| Formula | System | Functional | Remark | Net Sc growth per cycle (100 °C) [atoms/nm²] | Net Sc growth per cycle (200 °C) [atoms/nm²] | Net Sc growth per cycle (300 °C) [atoms/nm²] |
|---|---|---|---|---|---|---|
| ScSi thermal ALD (ScBr3 pulse, then SiH3N(CH3)2 pulse) on the Sc/Si-terminated (010) face of ScSi, axes c < a < b | doses: 10 Pa for 2 s then 100 Pa for 10 s, with 5 s purges | a mean-field microkinetic model on rev-vdW-DF2 (worse than guessing on published processes) | this model missed its lab check; the model has no silicide that is richer in Si; no growth of ScSi; that may be false, as this functional puts deposition too far uphill; growth may be false, as a reactant would probably just condense | 0.00 | 0.00 | 0.00 |